Simulation summary

## germanium diselenide (space group I-42d), Te on the Se site, 1 in 32
DFT-LDA results
remark: doubtful: it includes the strain energy of another functional's geometry
substitution energy: 0.47 eV

## Zn2MgTe3 (space group P21), Au on the Zn site (site 1 of 2), 1 in 8
r2SCAN+D4+SOC results
remark: doubtful: it includes the strain energy of another functional's geometry
substitution energy: 1.69 eV

## Hf2CSe (11-20) surface (space group R3m), 5.1 Å film
HSE06 hybrid DFT results
ionization energy: 3.68 eV

## Al2MnGe, (001)-cut slab, about 8 Å thick (on the ordered crystal's own axes), with In for the outermost Al
DFT (PBEsol) results
work function: 4.29 eV